BiAs2S4 in P1
functional: at 0 K, r²SCAN+rVV10
largest clamped electro-optic coefficient: 17.88 pm/V
max. n³r^S: 562.8 pm/V
clamped n³r/ε in the optimal direction (ε parallel to the applied field): 21.12 pm/V

tetragonal BeCd4Te5 in I-4
functional: PBEsol, with HSE06's band energies
weighted hole mobility μ(m*_DOS/me)^(3/2): 57 cm²/(V s)
hole mobility perpendicular to the c axis in a tetragonal, trigonal or hexagonal crystal: 100 cm²/(V s)